Computed values

With DFT-r2SCAN, we obtain for tetragonal SrAgO2 [P4/mmm, tetragonal] a product of resistivity and electron mean free path along the least favourable axis of 775 ×10⁻¹⁶ Ω m².